First-principles data

Task: estimate the r2SCAN+rVV10 result for orthorhombic Li2TiTeO6 [#34].
Answer: E_form -2.24 eV atom⁻¹

Task: estimate the r2SCAN+U result for CuMnO2 [C2/m].
Answer: minimum optical vibrational frequency 120 cm^-1

Q: What does HSE06 hybrid DFT give for LaAgO2 [R-3m]?
A: The computed bandgap is 4.21 eV.

Task: estimate the r2SCAN+rVV10 result for cadmoindite (CdIn2S4).
Answer: E_form -0.82 eV atom⁻¹

Q: What does r2SCAN+rVV10 give for rhombohedral Bi6ZrO12 [#148] (remark: the magnetic order is undecided)?
A: The magnetization M is 0.10 Bohr magnetons per atom.

Task: estimate the r2SCAN+rVV10 result for a (01-13)-oriented surface of trigonal Rh7Ir2 [#164].
Answer: work function 5.34 eV

Task: estimate the HSE06 hybrid DFT result for BaLa2ZnO5 [I4/mcm].
Answer: κph at 300 K along the most thermally conductive direction, from the BTE at the HSE06 level 2.23 W m⁻¹ K⁻¹

Task: estimate the r2SCAN meta-GGA result for a (110)-oriented surface of monoclinic Ca2Pt2Ge [#15].
Answer: work function 2.41 eV

Q: What does HSE06 hybrid DFT give for beta-Bi2Ti4O11?
A: The computed direct gap Eg^dir is 3.99 eV and the computed band gap with SOC is 3.37 eV.
Experimentally, Bi2Ti4O11 (monoclinic, C2/c) has an optical gap of 3.24 eV (powder, UV-Vis diffuse reflectance).

Q: What does r2SCAN meta-GGA give for a (112)-oriented surface of orthorhombic SrCa2Zn4 [#71]?
A: The γ_surf is 0.66 J/m².

Q: What does Boltzmann equation in r2SCAN give for triclinic V2Si2O7 [#2]?
A: The off-diagonal fraction κOD/κL at 300 K (BTE, r2SCAN) is 5.99 % and the mean fractional phonon linewidth ⟨Γ/ω⟩ at T = 300 K from r²SCAN is 2.2 %.

Task: estimate the r2SCAN meta-GGA result for a (001)-oriented surface of tetragonal ZrTi2Sb [#131].
Answer: work function 3.28 eV

Q: What does r2SCAN+rVV10 give for AgBiTe2 [I-42d]?
A: The density ρ is 6.31 g/cm³, the formation energy ΔEcp relative to the most competing phases is 184 meV/atom and the crystal binding energy relative to isolated atoms is 2.69 eV atom⁻¹.
In the lab, AgBiTe2 (phase not stated) shows a density of 8.14 g/cm³ (X-ray density).

Q: What does HSE06 hybrid DFT give for orthorhombic SrPd3O6 [#65] (temperature: 300)?
A: The HSE06 lattice thermal conductivity κ_lat in the c direction at 300 K from the phonon Boltzmann equation is 52.09 W m⁻¹ K⁻¹.

Task: estimate the r2SCAN meta-GGA result for tetragonal Sr2MgGe2O7 [#113].
Answer: magnetization M 0.00 Bohr magnetons per atom

Q: What does r2SCAN meta-GGA give for double perovskite Ca2MgIrO6?
A: The E_form is -2.33 eV atom⁻¹.